Calculations on the (101) surface plane of CrCo<sub>2</sub> (I4/mmm, tetragonal) (9.5 Å slab) with MEAM (force field) yield a specific surface energy of 2.00 J m-2. Calculations on Mg substituting for Sc in YScIn2N4 (R-3m) (1 in 4) with optB88-vdW yield a calculated largest eigenvalue gap in the neighborhood of the Fermi level of 1.874 eV and a calculated energy gap between occupied and unoccupied states of 0.000 eV. Calculations on a sheet of PbHgSeTe (P63mc) (2 layers) with PBE+D3 (remark: doubtful) yield an ionization potential of 5.53 eV. Calculations on the (11-20) surface plane of ordered GaP<sub>0.5</sub>As<sub>0.5</sub> (P3m1, trigonal) (5.9 Å slab) with HSE06@PBE yield an EA of 4.33 eV.